Calculated properties

- Mg3Sc4Al (P4/mmm), (110) surface, 4.9 Å film: DFT (PBEsol) (remark: doubtful) D(E) averaged from about 0.2 eV below to about 0.2 eV above EF 1.454 states/eV per atom
- N2TiV2W (Imm2), (100) face, 3.9 Å thick film: PBEsol+DMFT maximum dynamically screened moment of a d shell in the paramagnetic state 0.193 Bohr magnetons, max. instantaneous d moment 1.807 Bohr magnetons, quasi-particle mass in units of the bare band mass 1.258